We ran r2SCAN+U on Mn3O2(BO3) [P2/m] and found that its elastic tensor component C44 is 22.0 GPa, its elastic tensor component C55 is 71.3 GPa, its elastic tensor component C66 is 31.2 GPa, its elastic tensor component C15 is 6.6 GPa, its elastic tensor component C25 is 4.1 GPa and its elastic tensor component C35 is 9.0 GPa.

We ran DFT-r2SCAN on ZrVAl [Imma] and found that its elastic tensor component C44 is 78.7 GPa, its elastic tensor component C55 is 86.3 GPa and its elastic tensor component C66 is 74.0 GPa.

We ran r2SCAN+rVV10 on Sr5LaTe6 [C2/m] and found that its elastic tensor component C44 is 35.4 GPa, its elastic tensor component C55 is 35.1 GPa, its elastic tensor component C66 is 25.5 GPa, its elastic tensor component C15 is -13.6 GPa, its elastic tensor component C25 is 13.9 GPa and its elastic tensor component C35 is 0.1 GPa.

When Y6IrI10 [P-1] is calculated with r2SCAN+rVV10, the elastic tensor component C24 is -0.6 GPa, the elastic tensor component C25 is -1.7 GPa, the elastic tensor component C26 is -4.6 GPa, the elastic tensor component C34 is -6.1 GPa, the elastic tensor component C35 is -3.8 GPa and the elastic tensor component C36 is 0.0 GPa.

We ran DFT-r2SCAN on Pd3AuBi [P21/m] and found that its elastic tensor component C46 is 2.0 GPa.

We ran DFT-r2SCAN on Sr2LaTa3O11 [Immm] and found that its elastic tensor component C11 is 378 GPa, its elastic tensor component C12 is 111 GPa, its elastic tensor component C13 is 78.8 GPa, its elastic tensor component C22 is 257 GPa, its elastic tensor component C23 is 59.6 GPa and its elastic tensor component C33 is 166 GPa.

We ran DFT-r2SCAN on YAl2Sn2 [Cmcm] (remark: elastically unstable) and found that its elastic tensor component C44 is 22.1 GPa, its elastic tensor component C55 is 39.6 GPa and its elastic tensor component C66 is -1.6 GPa.

When La5GeTe4 [I4/m] is calculated with r2SCAN+rVV10, the elastic tensor component C11 is 129 GPa, the elastic tensor component C12 is 33.1 GPa, the elastic tensor component C13 is 14.4 GPa, the elastic tensor component C33 is 155 GPa, the elastic tensor component C44 is 17.7 GPa and the elastic tensor component C66 is 33.9 GPa.

When Ag6AuSn [Pmm2] is calculated with DFT-r2SCAN, the elastic tensor component C44 is 23.5 GPa, the elastic tensor component C55 is 21.8 GPa and the elastic tensor component C66 is 21.8 GPa.

When C8H18BrLiN2O4 [Fdd2] is calculated with r2SCAN+rVV10, the elastic tensor component C44 is 3.3 GPa, the elastic tensor component C55 is 16.5 GPa and the elastic tensor component C66 is 7.1 GPa.

When MgZn2Al6 [C2/m] is calculated with DFT-r2SCAN, the elastic tensor component C46 is -0.8 GPa.

When AuSc6Se3S2 [C2/m] is calculated with DFT-r2SCAN, the elastic tensor component C44 is 64.9 GPa, the elastic tensor component C55 is 63.9 GPa, the elastic tensor component C66 is 50.1 GPa, the elastic tensor component C15 is -22.1 GPa, the elastic tensor component C25 is 21.9 GPa and the elastic tensor component C35 is -2.2 GPa.